Simulation summary

Q: What does r2SCAN on HSE06 geometries give for a defect pair of Be replacing Si and P replacing C (Be$_\text{Si}$–P$_\text{C}$) in 4H-silicon carbide (4H polytype, charge 0, spin 1/2, on the hexagonal site of Si and the quasi-cubic site of C, about C1 symmetry, nucleus: C with 4 Si at 1.88 to 1.90 Å, 5.97 Å from the atom with the most spin) (remark: in a test radical the isotropic part was over 25% off the all-electron value)?
A: The isotropic ¹³C hyperfine coupling a is 13.1 MHz and the axial ¹³C hyperfine coupling b (A∥ = a + 2b) is 4.70 MHz.

Q: What does DD-PBE0 on HSE06 geometries give for a defect pair of a substitutional Al impurity and a substitutional O impurity (Al$_\text{C}$–O$_\text{C}$) in cubic diamond (carbon) (charge 0, spin 1/2, about Cs symmetry, nucleus: C with 4 C at 1.48 to 1.55 Å, 1.48 Å from the atom with the most spin, mean of 2 alike)?
A: The isotropic ¹³C hyperfine coupling a is -25.0 MHz, the axial ¹³C hyperfine coupling b (A∥ = a + 2b) is 1.42 MHz and the net spin on the atom (in its Voronoi cell) is 0.002 electrons.